Calculated properties

compound	theory	remark	Δ$_{r}$H(298 K) [kJ/mol]	Gibbs free energy change for the reaction at 100 °C and 1 bar [kJ/mol]	Gibbs free energy change for the reaction at 200 °C and 1 bar [kJ/mol]	Gibbs free energy change for the reaction at 300 °C and 1 bar [kJ/mol]	Gibbs free energy change for the reaction at 400 °C and 1 bar [kJ/mol]
ligand exchange between PtCl2(CO)2 and SiH3N(CH3)2 to give Pt(N(CH3)2)Cl(CO)2 and SiH3Cl in the gas phase	ωB97M-V//ωB97X-D3(BJ)	not checked against measurements	41.7	48.5	50.6	52.7	54.9